Sr$_{3}$Bi$_{2}$O [Pbam, No. 55], no spin by r2SCAN meta-GGA => formation energy -1.61 eV per atom
TiOF [P4/mmm] by r2SCAN meta-GGA => formation energy -3.40 eV per atom
SrMg2(PO4)2 [P-3], no spin by PBE0 => formation energy -2.85 eV per atom
HfFe$_{3}$Co$_{8}$Ga$_{4}$ [R$\bar{3}$m, No. 166] by r2SCAN meta-GGA => formation energy -0.27 eV per atom